DFT results

## LiSrMnCl<sub>6</sub> (C2, #5)
r2SCAN+U+rVV10 results
μ<sub>0M</sub>: 0.21 T

## Ba<sub>8</sub>AuZn<sub>2</sub> (C2/m, #12)
DFT (r2SCAN) results
μ<sub>0M</sub>: 0.012 T
spin polarization P at the Fermi energy: -3 %